zirconium tin sulfide (ZrSn2S6) (C2/m), -1.5% biaxial strain in the (001) plane / rev-vdW-DF2 / orientationally averaged effective hole mass (harmonic average) 0.989 m_0 / strain energy 4.853 meV per atom / half-trace of the in-plane stress tensor (compression negative) -2.191 GPa
ordered ZnSe0.25Te0.75 (P3m1) / PBE / orientationally averaged effective hole mass (harmonic average) 0.230 m_0
cinnabar-type mercury telluride, -1% biaxial strain in the (0001) plane / PBE / orientationally averaged effective hole mass (harmonic average) 0.648 m_0 / strain energy 0.390 meV per atom / half-trace of the in-plane stress tensor (compression negative) -0.185 GPa [experiment: unstrained HgTe (F-43m): hole mass = 0.5 m_e]
alpha-silicon nitride, +1% biaxial strain in the (0001) plane, other dimensions held / GFN1-xTB (tight binding) (remark: doubtful) / orientationally averaged effective hole mass (harmonic average) 2.529 m_0
C1 O6 Si2 (C222), at 7.5 GPa / PBEsol (remark: doubtful) / orientationally averaged effective hole mass (harmonic average) 2.215 m_0
potassium lutetium iodide (K3LuI6) (Fm-3m) / PBEsol (remark: doubtful) / orientationally averaged effective hole mass (harmonic average) 1.318 m_0
Br1 N4 Si1 Y3 (P-43m), +1.5% shear strain between [110] and [001] / PBE (remark: doubtful: the result may have an error that comes from the set-up or the analysis) / orientationally averaged effective hole mass (harmonic average) 1.327 m_0
hafnium zirconium titanium sulfide (HfZrTi2S8) (Pm), -1.2% biaxial strain in the (001) plane / PBEsol / orientationally averaged effective hole mass (harmonic average) 0.421 m_0 / strain energy 2.363 meV per atom / half-trace of the in-plane stress tensor (compression negative) -1.738 GPa
Sc2InGa2N5 (R-3m), on the lattice of Sc2InAl2N5 / LAK (remark: doubtful) / orientationally averaged effective hole mass (harmonic average) 0.504 m_0
lithium aluminum titanium oxide (LiAlTi2O6) (Pmm2) / PBEsol (remark: doubtful: the cells may differ in a second way, such as a distortion that only some of them made, so their differences needn't come from the stated change) / orientationally averaged effective hole mass (harmonic average) 3.575 m_0
tin zinc oxide (SnZnO2) (P4mm) / LDA / orientationally averaged effective hole mass (harmonic average) 0.826 m_0
zirconium hafnium titanium oxide (Zr2HfTiO8) (Immm) / PBEsol / orientationally averaged effective hole mass (harmonic average) 1.994 m_0